First-principles data

formula; symmetry; system; method; remark; result; experiment
CdSn2Se3 (cadmium tin selenide); No. 139; -; LDA; -; E_form -0.43 eV/atom; -
hexagonal GeSb4Te7; No. 164; +2.25% shear strain between [11-20] and [1-100]; HSE; -; theoretical VBM–CBM gap 0.47 eV; GeSb4Te7 (amorphous): optical gap 0.5 eV (film, optical transmission)
Fe7InN2 (iron indium nitride); No. 225; +1.5% biaxial strain in the (001) plane; MS-PBEl; doubtful; magnetic moment 1.63 Bohr magnetons per atom; -
RuCu3Al3; R3m; +1% uniaxial strain along [11-20]; HSE; -; theoretical VBM–CBM gap 0.00 eV; -
AgScInAl; Pmmm; -1.5% uniaxial strain along [010]; r²SCAN; -; "density of states N(E) averaged over approximately EF ± 0.2 eV 0.490 states/eV per atom; average Fermi velocity 6.553 10⁵ m/s; E_strain 1.553 meV/atom; uniaxial normal stress (compression negative) -1.585 GPa"; -
Sr2GeO2Se2; No. 12; -; mBJ; -; theoretical VBM–CBM gap 2.54 eV; -
Sc5SiSeS3; No. 8; -; GGA-PBEsol; -; theoretical VBM–CBM gap 0.00 eV; -
TiTa5Ge3 (titanium tantalum germanide); No. 146; -0.8% biaxial strain in the (0001) plane; HISS; -; V/N 17.6 Å³/atom; -